{"formula": "sodium trivanadate(10-3)", "sg": "P21/m, monoclinic", "xc": "r²SCAN", "remark": "perhaps lowered by a distortion", "surface energy [J/m^2]": 0.49}
{"formula": "Zn2FeCr3O8", "sg": "R-3m, rhombohedral", "xc": "r2SCAN+U", "maximum local moment m_max [μ_B]": 3.99, "Js [T]": 0.00, "FM stabilisation energy against the most favourable competing order [meV per magnetic atom]": -34}
{"formula": "BiMoO4", "sg": "Pnna, orthorhombic", "case": "ion: O, by: vacancy, directions: 1", "xc": "r2SCAN (on a learned potential's structures, which DFT didn't relax again where its forces were small, with any size correction from that potential's own relaxations)", "V_O hopping barrier E_mig for the easiest percolating pathway [eV]": 0.35}
{"formula": "Dy2MgSnO6", "sg": "P21/c, monoclinic", "case": "neutral oxygen monovacancy", "xc": "r²SCAN", "remark": "4f moments left out", "net magnetic moment of the vacancy supercell relative to the pristine supercell [μ_B]": 0.00}
{"formula": "Bi15Sc16TaS48", "sg": "R3", "xc": "HSE", "calculated band gap Eg [eV]": 0.93}
{"formula": "Ca5MnO6", "sg": "C2/m, monoclinic", "xc": "r²SCAN", "calculated band gap Eg [eV]": 2.79}
{"formula": "double perovskite Ca2MgIrO6(111)", "xc": "r²SCAN", "surface energy [J/m^2]": 1.38}
{"formula": "silver molybdate", "sg": "Fd-3m, cubic", "xc": "r²SCAN", "ρ [g cm⁻³]": 6.20, "energy above the lowest-energy combination of other phases [meV/atom]": -24, "cohesive energy (E_coh) [eV atom⁻¹]": 4.55, "measured": "density 6.18 g/cm³"}
{"formula": "gallium selenide", "sg": "P-6m2, hexagonal", "xc": "the study of doping limits (r2SCAN+rVV10, against HSE06's band edges)", "p-type dopability limit above the valence band edge [eV]": -0.85}
{"formula": "VZnAl2", "sg": "P4/mmm, tetragonal", "xc": "r²SCAN", "net spin moment [μB per atom]": 0.00}
{"formula": "Hf4BN2", "sg": "Cmcm", "xc": "r2SCAN+rVV10", "atomic volume [A^3/atom]": 13.5}
{"formula": "Na4MgF6", "sg": "R-3c, rhombohedral", "xc": "r²SCAN", "atomic volume [A^3/atom]": 12.1}